First-principles data

compound & space group & system & theory & result \\
\hline
Ta3Ru2In3 & P-62m, no. 189 & - & r2SCAN & formation energy -0.1 eV/atom \\
C49 hafnium digermanide & - & +2% uniaxial strain along [001] & HSE03+SOC & density of states within about 0.2 eV of the Fermi level 0.270 states/eV per atom \\